First-principles data

| crystal | space group | system | functional | remark | vacuum work function [eV] | lab value |
|---|---|---|---|---|---|---|
| Zr5Cu2Al | I4/mmm | (100) surface, 8.6 Å film | DFT (r2SCAN) | - | 3.69 | - |
| W₂VGeSi₅(110) | I4mm | 9.0-Å-thick slab | DFT-PBEsol | - | 4.38 | - |
| LaBaTe₂(112̄0) | R3̄m | 11.6-Å-thick slab | r²SCAN+rVV10 | - | 2.37 | - |
| LaCaSi₂(001) | Cmcm | 16.4-Å-thick slab | DFT (r2SCAN) | - | 3.69 | - |
| Al₄YMg(100) | Immm | 11.2-Å-thick slab | r²SCAN+rVV10 | - | 4.14 | - |
| AlPdMg₂(0001) | P6₃/mmc | 4.3-Å-thick slab | r²SCAN+SOC | doubtful | 2.60 | - |
| PtIrSi(110) | F4̄3m | 9.9-Å-thick slab | r²SCAN+D3(BJ)-ATM | - | 5.10 | - |
| orthorhombic NiSi(001) | Pnma | 11.0-Å-thick slab | DFT (r2SCAN) | - | 4.50 | NiSi (Pnma): work function = 4.84 eV |
| Cu₂ScMg | - | (10-10) film, film thickness ~11 Å, plane indexed on the ordered lattice, Au replacing the outermost Cu atoms | HISS+SOC | - | 4.06 | - |
| Co₃Zr₂Si₄(110) | Cmce | 7.2-Å-thick slab | DFT (r2SCAN) | - | 4.39 | - |
| ScIrGa | P-62m | (10-10) surface, 12.1 Å film | r²SCAN+SOC | - | 3.54 | - |
| Sn₂Co₄YGe₄(100) | I4̄2m | 9.8-Å-thick slab | DFT (r2SCAN) | - | 4.55 | - |
| Mo₃Ti | - | (010) film, thickness ≈ 9 Å, indexed as {110} in the underlying cubic cell | hybrid DFT (HSE06) | - | 4.57 | - |
| ScSmSi(001) | I4/mmm | 7.8-Å-thick slab | HSE12s | - | 2.26 | - |
| Fe₂BaSi₂(101) | I4/mmm | 3.8-Å-thick slab | DFT-PBEsol | - | 4.62 | - |
| AlAgSr₂(100) | P2₁/m | 11.9-Å-thick slab | DFT (LDA) | - | 2.08 | - |
| InIr₂O₆(112̄0) | P3̄1m | 7.7-Å-thick slab | DFT (r2SCAN) | - | 5.83 | - |
| V3Ru5 | Pbam | (100) surface, 10.4 Å film | DFT-PBEsol | - | 4.29 | - |
| BaCuGa2 | Cmcm | (001) surface, 7.1 Å film | DFT (r2SCAN) | - | 3.40 | - |
| Sn₂IrRhCa(100) | P4/nmm | 8.8-Å-thick slab | DFT (r2SCAN) | - | 4.09 | - |
| AgIrLa₂(112̄0) | R3̄m | 8.4-Å-thick slab | hybrid DFT (HSE06) | - | 3.17 | - |
| LaZnAl | C2/m | (110) surface, 15.8 Å film | r²SCAN+SOC | - | 3.12 | - |
| GaCu₃Au₃(0001) | P6₃/m | 11.2-Å-thick slab | BLYP | - | 4.70 | - |
| Ta₂ZrC₃(010) | C2/c | 14.3-Å-thick slab | DFT (r2SCAN) | - | 3.23 | - |
| Mo₂WTa(110) | P4/mmm | 4.5-Å-thick slab | DFT-PBEsol | - | 4.55 | - |
| CuPSe(001) | Pnma | 10.7-Å-thick slab | DFT (r2SCAN) | - | 5.21 | - |
| Nb2MoGa2 | P4/mbm | (100) surface, 13.5 Å film | hybrid DFT (HSE06) | - | 4.27 | - |
| HfMoSi | P-62m | (10-10) surface, 18.2 Å film | DFT (r2SCAN) | - | 4.09 | - |
| CaBi | P4/mmm | (110) surface, 10.5 Å film | DFT (LDA) | - | 3.60 | - |
| Ni₅Co₄Fe₄(100) | I4/m | 13.4-Å-thick slab | DFT-PBEsol | - | 4.49 | - |
| TaHf₂Se₆ | R3̄ | sheet, thickness 1 layer | r²SCAN+D3(BJ) | - | 4.97 | - |
| Zr₂Sc₃N₄(101̄1) | R3̄m | 11.0-Å-thick slab | r²SCAN+SOC | - | 3.65 | - |